Simulation summary

According to r2SCAN molecular dynamics, the recoil ejection of GeH from the surface of SH/H co-terminated Ge(100)-(2×1), one of each per dimer, SH aligned on one side of the row (7.901 eV of recoil energy imparted along the outward normal to the entire GeH moiety, attached via 3 Ge–Ge bonds with its Ge lying 2.34 Å beneath the topmost atom, 1.28 nm² simulation cell, 0 K, single run) has an atomic-sphere magnetic moment of the GeH group at t = 126.38 fs of 0.23 μ_B, an atomic-sphere magnetic moment of the GeH group at t = 156.99 fs of 0.28 μ_B, an atomic-sphere magnetic moment of the GeH group at t = 190.96 fs of 0.30 μ_B and an atomic-sphere magnetic moment of the GeH group at t = 228.43 fs of 0.32 μ_B.